Calculated properties

Ir-Al compound IrAl (space group Pm-3m), freestanding 4.02 nm thick membrane with (110) surface orientation, made, 19-layer slab | r2SCAN | electronic density of states at the Fermi energy, N(EF) 0.202 states/(eV atom)
scandium trialuminide (space group Pm-3m), random vacancies on the Al sublattice, 2.9 defects per 100 lattice sites, i.e. 4% of the Al sublattice | r2SCAN on PBEsol geometries | electronic density of states at the Fermi energy, N(EF) 0.31 states/(eV atom)
rhodium (space group Fm-3m), freestanding 2.2 nm thick membrane with (111) surface orientation, made, 10-layer slab | PBEsol on rescaled r2SCAN geometries (remark: functionals differ widely on its moments) | electronic density of states at the Fermi energy, N(EF) 1.41 states/(eV atom)
osmium (space group P63/mmc), freestanding 1.73 nm thick membrane with (0001) surface orientation, made, 8-layer slab | PBEsol on rescaled r2SCAN geometries | electronic density of states at the Fermi energy, N(EF) 0.785 states/(eV atom)